First-principles data

formula	space group	case	theory	minimum direct G0W0 band gap (r2SCAN starting point) [eV]	G₀W₀/r²SCAN gap difference E_g(direct) − E_g(fundamental) [eV]
ScInO3	R-3	-	G₀W₀@r2SCAN	5.48	0.21
Sr4Sb2O9	No. 14	start: r²SCAN	G₀W₀@r2SCAN	4.02	0.00